Simulation summary

Task: estimate the r2SCAN result for intermetallic NdAu2Al2 (#129).
Answer: bulk modulus 109 GPa

Q: What does r2SCAN give for Cr2O3 (R-3c)?
A: The bulk modulus is 234 GPa.
Experimentally, it has a bulk modulus of 224 GPa (corundum).

Q: What does r2SCAN give for the titanium niobium carbide TiNb3C4 (#65)?
A: The bulk modulus is 300 GPa.

Q: What does r2SCAN give for Rh3Ir (I4/mmm)?
A: The bulk modulus is 308 GPa.